Computed values

We ran DFT-r2SCAN on WMo5 (space group Cmmm) and found that its plasma frequency is 7.80 eV, its rms Fermi velocity is 8.36 ×10⁵ m/s, its resistivity times mean free path is 7.14 ×10⁻¹⁶ Ω m², its lowest plasma frequency is 7.61 eV, its highest plasma frequency is 7.94 eV and its resistivity times mean free path along best axis is 6.82 ×10⁻¹⁶ Ω m². We ran DFT-r2SCAN on Ca2Pd3In (space group R-3m) and found that its interband ε2 (3 eV) is 6.8 and its interband ε2 (5 eV) is 5.9. When La4Co2In5 (space group P2/m) is calculated with DFT-r2SCAN, the plasma frequency is 2.91 eV, the rms Fermi velocity is 3.67 ×10⁵ m/s, the resistivity times mean free path is 23.8 ×10⁻¹⁶ Ω m², the lowest plasma frequency is 2.43 eV, the highest plasma frequency is 3.61 eV and the resistivity times mean free path along best axis is 17.2 ×10⁻¹⁶ Ω m². When V$_4$CrPt$_5$ (space group P4/mmm) is calculated with DFT-r2SCAN, the sizes of spin moments (with spin-orbit coupling, Cr) is 3.13 μB. We ran DFT-r2SCAN on NbPd$_8$ (space group I4/mmm) and found that its colour CIELAB (L*) is 84, its colour CIELAB (a*) is 0.00, its colour CIELAB (b*) is -2 and its colour CIELAB (C*) is 2. We ran r2SCAN+U on RbVCl$_2$F (space group P4/mmm) and found that its mean electron mass is 1.70 electron masses. We ran DFT-r2SCAN on La$_4$Au (space group I4/mmm) and found that its plasma frequency is 3.42 eV, its rms Fermi velocity is 3.85 ×10⁵ m/s, its resistivity times mean free path is 17.7 ×10⁻¹⁶ Ω m², its lowest plasma frequency is 2.37 eV, its highest plasma frequency is 3.84 eV and its resistivity times mean free path along best axis is 14.5 ×10⁻¹⁶ Ω m². When BaMnPuSe$_4$ (space group P2$_1$/m) is calculated with r2SCAN+rVV10, the nearest neighbours (Mn–Se) is 2.42 Å, the nearest neighbours (Pu–Se) is 2.95 Å and the nearest neighbours (Ba–Se) is 3.21 Å.